Calculated properties

LDA gives cubic Ca3ZnO (space group Pm-3m) a formation energy from the elements of -1.3 eV per atom.

LDA gives tetragonal Zr4PtGa (space group I422) a DOS within ~0.2 eV of EF of 1.071 states/eV per atom.

r2SCAN gives tetragonal CdPd5Zn2 (space group I4/mmm) a DOS within ~0.4 eV of EF of 0.334 states/eV per atom.

r2SCAN+rVV10 gives monoclinic Sn3WTe2S2Se4 (space group Pm) (in the Mo3WTe2S2Se4 lattice) a DOS within ~0.4 eV of EF of 0.404 states/eV per atom.

r2SCAN-L predicts that trigonal PdNi2Au2In (space group P3m1) (remark: doubtful: the cells may differ in a second way, such as a distortion that only some of them made, so their differences needn't come from the stated change) has a DOS within ~0.2 eV of EF of 0.688 states/eV per atom.

M11-L predicts that trigonal TiMoTaC3 (space group P3m1) (uniaxially strained by -3% along [0001]) has a DOS within ~0.2 eV of EF of 0.417 states/eV per atom.

PBEsol gives monoclinic ordered Zr0.25Hf0.75Si0.75Ge0.25 (space group Pm) a DOS within ~0.2 eV of EF of 0.270 states/eV per atom.

HSE06 gives rhombohedral In5GaAlN7 (space group R3m) a calculated minimum direct band gap of 1.661 eV.

AM05 gives tetragonal Y2SO6 (space group I-42m) a calculated band gap of 5.1 eV.

r2SCAN gives monoclinic ordered Rb0.5Na0.5O3 (space group C2/m) a DOS within ~0.2 eV of EF of 1.509 states/eV per atom.

HSE06 predicts that triclinic NiPtCu12 (space group P-1) has a formation energy from the elements of 0.0 eV per atom.

mBJ gives orthorhombic CaSe2 (space group Pna21) a me* of 0.66 m₀.

r2SCAN predicts that monoclinic PbTiGeO5 (space group C2/c) (remark: doubtful: two programs disagree under PBEsol) has a minimum first-shell coordination distance d_min of O of 1.760 Å.

PBEsol gives hexagonal MnGa2Al6 (space group P-62m) (P-62m ordered phase, 67% dissimilar pairs) (remark: not the ground state; doubtful) a DOS within ~0.4 eV of EF of 0.448 states/eV per atom and a ΔE relative to the P-62m ordered structure (0% unlike pairs) of 93.05 meV atom⁻¹.

LDA predicts that monoclinic ordered ScTa0.5Nb0.5O4 (space group P2) has a calculated band gap of 3.6 eV.

HSE06 gives hexagonal ScAuAl (space group P-62c) ((10-10) in-plane biaxial strain of -0.8%) a DOS within ~0.4 eV of EF of 0.320 states/eV per atom and an average in-plane stress (σxx + σyy)/2 (tensile > 0) of -1.513 GPa.